First-principles data

[MACE-MPA-0 (machine-learned potential)] Y2FeIr4P3 [C222, No. 21], substitutional Ru on the Ir site (Ru_Ir) (site 2 of 3), 1 of 12 replaced: substitution energy E_sub = -0.31 eV
[SevenNet-0 (machine-learned potential)] Pd13Ag3 [Amm2], Au substituting for Pd (site 5 of 7), 1 in 26: substitution energy E_sub = -0.23 eV